Computed values

[DFT (PBEsol)] Cs4Cu3Ag [Pmm2], +1% biaxial strain in the (001) plane: lowest optical phonon at the zone centre (negative if imaginary) = 16.04 cm⁻¹